First-principles data

KBrCl<sub>4</sub> (P-1) was studied in r²SCAN, where its formation energy equals -0.8 eV/atom.
Ir<sub>2</sub>AlGe<sub>2</sub> (P-3m1) was studied in r²SCAN, where its formation energy equals -0.4 eV/atom.